According to DFT-r2SCAN, an O atom (bonded to 2 In and 2 Ga; 2.88 Å from the defect) at an O vacancy (charge 0; the missing O was bonded to 2 In and 2 Zn; nearest metals In at 1.5 Å, Zn at 2.3 Å, In at 2.3 Å, Zn at 3.3 Å and Ga at 3.4 Å) in InGaZnO₄ in a low-density amorphous state at 5.24 g/cm³ (remark: such values missed their lab check; a learned potential made the glass) has a C_Q (e²qQ/h) of ¹⁷O of 2.90 MHz and an EFG asymmetry parameter η of 0.89.

At the LAK on r²SCAN geometries level, an O atom (bonded to 1 In and 2 Ga at 1.85 to 2.11 Å) in amorphous indium gallium zinc oxide with an atomic ratio of In:Ga:Zn = 2:2:1 (quenched sample no. 4, free of defects) (remark: such values missed their lab check; a learned potential made the glass) shows a C_Q (e²qQ/h) of ¹⁷O of 3.09 MHz.

At the LAK on r²SCAN geometries level, an O atom (bonded to 2 In and 1 Zn; 3.04 Å from the defect) at an O vacancy (charge 0; the missing O was bonded to 1 In, 1 Ga and 2 Zn; nearest metals Zn at 1.6 Å, Ga at 1.8 Å, Zn at 1.8 Å, In at 2.9 Å and Zn at 3.4 Å) in amorphous indium gallium zinc oxide with an atomic ratio of In:Ga:Zn = 2:1:2 (remark: such values missed their lab check; a learned potential made the glass) shows a C_Q (e²qQ/h) of ¹⁷O of 3.76 MHz.

At the LAK on r²SCAN geometries level, an O atom (bonded to 3 In and 1 Ga; 2.67 Å from the defect) at interstitial H (charge -1; as a hydroxyl; nearest metals In at 2.6 Å, Zn at 2.6 Å, In at 2.6 Å, In at 2.6 Å and Zn at 2.7 Å) in amorphous indium gallium zinc oxide with an atomic ratio of In:Ga:Zn = 2:1:1 (remark: such values missed their lab check; a learned potential made the glass; it may ionize in a larger cell; metals trap two of the electrons, and in HSE06 such forms are almost never as stable as charge +1) shows a C_Q (e²qQ/h) of ¹⁷O of 3.02 MHz.

According to HSE06 on r²SCAN geometries, an O atom (bonded to 1 In and 3 Zn; 3.33 Å from the defect) at interstitial H (charge -1; as H on metal; nearest metals In at 1.9 Å, Zn at 1.9 Å, Zn at 3.0 Å, In at 3.1 Å and In at 3.3 Å) in amorphous indium gallium zinc oxide with an atomic ratio of In:Ga:Zn = 5:1:6 (remark: such values missed their lab check; a learned potential made the glass; usually not the lowest form at this charge) has a C_Q (e²qQ/h) of ¹⁷O of 4.10 MHz.

At the DFT-r2SCAN level, an O atom (neighbours Zn at 1.88 Å (which has 3 O), Zn at 1.93 Å (5 O), Zn at 1.94 Å (4 O); 3.32 Å from the defect) at an O vacancy (charge 0; the missing O was bonded to 2 In and 2 Zn; nearest metals Zn at 1.7 Å, In at 2.0 Å, In at 2.1 Å, Zn at 2.4 Å and In at 3.2 Å) in amorphous indium gallium zinc oxide with an atomic ratio of In:Ga:Zn = 1:1:2 (remark: such values missed their lab check; a learned potential made the glass) shows a C_Q (e²qQ/h) of ¹⁷O of 3.87 MHz and an EFG asymmetry parameter η of 0.38.

According to LAK on r²SCAN geometries, an O atom (bonded to 1 Ga and 2 Zn; 2.41 Å from the defect) at interstitial H (charge -1; as a hydroxyl; nearest metals Zn at 2.3 Å, Ga at 2.3 Å, Ga at 2.5 Å, Ga at 3.2 Å and Zn at 3.3 Å) in Ga-Zn-O in the amorphous phase (Ga:Zn at. ratio 1:1) (remark: such values missed their lab check; a learned potential made the glass; it may ionize in a larger cell; metals trap two of the electrons, and in HSE06 such forms are almost never as stable as charge +1; includes a lasting rearrangement of the glass) has a C_Q (e²qQ/h) of ¹⁷O of 5.56 MHz.

At the r²SCAN with semicore states level, an O atom (bonded to 3 In and 1 Zn at 2.14 to 2.21 Å) in amorphous indium gallium zinc oxide with an atomic ratio of In:Ga:Zn = 3:1:2 (quenched sample no. 1, free of defects) (remark: such values missed their lab check; a learned potential made the glass) shows a C_Q (e²qQ/h) of ¹⁷O of 3.49 MHz.

At the LAK on r²SCAN geometries level, an O atom (bonded to 3 In at 2.06 to 2.08 Å) in amorphous indium gallium zinc oxide with an atomic ratio of In:Ga:Zn = 3:1:1 (quenched sample no. 4, free of defects) (remark: such values missed their lab check; a learned potential made the glass) shows a C_Q (e²qQ/h) of ¹⁷O of 4.85 MHz.

According to LAK on r²SCAN geometries, an O atom (bonded to 4 In; 2.58 Å from the defect) at interstitial H (charge +1; as a hydroxyl; nearest metals Ga at 2.4 Å, In at 2.5 Å, Ga at 2.5 Å, In at 2.5 Å and In at 2.6 Å) in In-Ga-O in the amorphous phase (In:Ga at. ratio 3:1) (remark: such values missed their lab check; a learned potential made the glass; the structure isn't a minimum in HSE06) has a C_Q (e²qQ/h) of ¹⁷O of -2.47 MHz.

According to HSE06 on r²SCAN geometries, an O atom (bonded to 3 In and 1 Zn; 2.67 Å from the defect) at interstitial H (charge -1; as H on metal; nearest metals In at 1.7 Å, In at 2.1 Å, Zn at 2.9 Å, Ga at 3.0 Å and In at 3.1 Å) in amorphous indium gallium zinc oxide with an atomic ratio of In:Ga:Zn = 4:2:3 (remark: such values missed their lab check; a learned potential made the glass; usually not the lowest form at this charge) has a C_Q (e²qQ/h) of ¹⁷O of -2.24 MHz.

At the DFT-r2SCAN level, an O atom (bonded to 3 In and 1 Zn; 3.33 Å from the defect) at an O vacancy holding two H (charge 0; as two H on metals; the missing O was bonded to 2 In and 2 Zn; nearest metals In at 2.1 Å, Zn at 2.2 Å, Zn at 2.3 Å, In at 2.3 Å and Zn at 3.3 Å) in In-Zn-O in the amorphous phase (In:Zn at. ratio 2:1) (remark: such values missed their lab check; a learned potential made the glass) shows a C_Q (e²qQ/h) of ¹⁷O of 0.78 MHz and an EFG asymmetry parameter η of 0.54.

According to DFT-r2SCAN, an O atom (bonded to 1 In and 3 Ga; 2.39 Å from the defect) at an O vacancy holding one H (charge +1; as H on metal; the missing O was bonded to 2 In and 2 Ga; nearest metals In at 2.2 Å, Ga at 2.4 Å, Ga at 2.4 Å, In at 2.8 Å and Ga at 3.4 Å) in In-Ga-O in the amorphous phase (In:Ga at. ratio 1:1) (remark: such values missed their lab check; a learned potential made the glass; the sign means little, as η is near 1) has a C_Q (e²qQ/h) of ¹⁷O of 4.60 MHz and an EFG asymmetry parameter η of 0.96.

According to DFT-r2SCAN, an O atom (bonded to 2 In and 1 Zn; to 2 In and 2 Zn without the defect; 2.58 Å from the defect) at an O vacancy holding two H (charge 0; as two H on metals; the missing O was bonded to 2 In and 2 Zn; nearest metals Zn at 1.9 Å, Zn at 2.3 Å, In at 2.4 Å, In at 2.6 Å and Zn at 2.7 Å) in In-Zn-O in the amorphous phase (In:Zn at. ratio 1:3) (remark: such values missed their lab check; a learned potential made the glass; includes a lasting rearrangement of the glass) has a C_Q (e²qQ/h) of ¹⁷O of 4.84 MHz and an EFG asymmetry parameter η of 0.40.

According to DFT-r2SCAN, an O atom (neighbours Ga at 1.92 Å (which has 4 O), Ga at 1.94 Å (4 O), Zn at 2.00 Å (4 O), In at 2.27 Å (5 O); 2.62 Å from the defect) at an O vacancy holding one H (charge +1; as H on metal; the missing O was bonded to 2 In, 1 Ga and 1 Zn; nearest metals Ga at 1.7 Å, In at 2.1 Å, In at 2.6 Å, Zn at 2.6 Å and Ga at 3.7 Å) in amorphous indium gallium zinc oxide with an atomic ratio of In:Ga:Zn = 1:3:2 (remark: such values missed their lab check; a learned potential made the glass) has a C_Q (e²qQ/h) of ¹⁷O of -1.54 MHz and an EFG asymmetry parameter η of 0.57.

According to DFT-r2SCAN, an O atom (bonded to 1 In and 3 Zn; 2.91 Å from the defect) at an O vacancy holding one H (charge +1; as H on metal; the missing O was bonded to 2 In and 2 Zn; nearest metals Zn at 1.9 Å, In at 2.1 Å, In at 2.3 Å, Zn at 2.9 Å and Zn at 3.5 Å) in In-Zn-O in the amorphous phase (In:Zn at. ratio 1:2) (remark: such values missed their lab check; a learned potential made the glass) has a C_Q (e²qQ/h) of ¹⁷O of 2.38 MHz and an EFG asymmetry parameter η of 0.11.

At the LAK on r²SCAN geometries level, an O atom (bonded to 3 Ga at 1.88 to 1.96 Å) in amorphous Ga2O3 (defect-free, quenched sample 4) (remark: such values missed their lab check; a learned potential made the glass) shows a C_Q (e²qQ/h) of ¹⁷O of 5.49 MHz.

According to HSE06 on r²SCAN geometries, an O atom (bonded to 2 In and 1 Ga; 2.28 Å from the defect) at interstitial H (charge +1; as a hydroxyl; nearest metals In at 2.5 Å, In at 2.7 Å, Ga at 2.7 Å, In at 2.8 Å and In at 2.9 Å) in amorphous indium gallium zinc oxide with an atomic ratio of In:Ga:Zn = 10:1:1 (remark: such values missed their lab check; a learned potential made the glass; includes a lasting rearrangement of the glass) has a C_Q (e²qQ/h) of ¹⁷O of 5.25 MHz.

At the r²SCAN with semicore states level, an O atom (bonded to 2 In and 1 Zn at 1.94 to 2.08 Å) in amorphous indium gallium zinc oxide with an atomic ratio of In:Ga:Zn = 4:1:1 (quenched sample no. 2, free of defects) (remark: such values missed their lab check; a learned potential made the glass) shows a C_Q (e²qQ/h) of ¹⁷O of 4.97 MHz.

At the HSE06 on r²SCAN geometries level, an O atom (neighbours Ga at 1.85 Å (which has 4 O), Ga at 1.94 Å (6 O), Ga at 1.96 Å (5 O); 3.19 Å from the defect) at an O vacancy holding one H (charge +1; as H on metal; the missing O was bonded to 1 In and 3 Ga; nearest metals Ga at 2.0 Å, In at 2.3 Å, Ga at 2.4 Å, Ga at 2.9 Å and In at 3.6 Å) in In-Ga-O in the amorphous phase (In:Ga at. ratio 1:5) (remark: such values missed their lab check; a learned potential made the glass; the sign means little, as η is near 1) shows a C_Q (e²qQ/h) of ¹⁷O of 4.47 MHz and an EFG asymmetry parameter η of 0.94.

At the DFT-r2SCAN level, an O atom (bonded to 2 In and 2 Zn; 2.76 Å from the defect) at an O vacancy (charge +2; the missing O was bonded to 3 In and 1 Zn; nearest metals In at 2.1 Å, Zn at 2.5 Å, In at 2.6 Å, In at 2.6 Å and In at 3.5 Å) in In-Zn-O in the amorphous phase (In:Zn at. ratio 1:1) (remark: such values missed their lab check; a learned potential made the glass; includes a lasting rearrangement of the glass) shows a C_Q (e²qQ/h) of ¹⁷O of 2.68 MHz and an EFG asymmetry parameter η of 0.69.

According to HSE06 on r²SCAN geometries, an O atom (bonded to 3 Ga; 3.03 Å from the defect) at an O vacancy (charge +2; the missing O was bonded to 4 Ga; nearest metals Ga at 1.9 Å, Ga at 2.1 Å, Ga at 2.2 Å, Ga at 2.4 Å and Ga at 3.6 Å) in Ga-Zn-O in the amorphous phase (Ga:Zn at. ratio 5:1) (remark: such values missed their lab check; a learned potential made the glass) has a C_Q (e²qQ/h) of ¹⁷O of 5.70 MHz.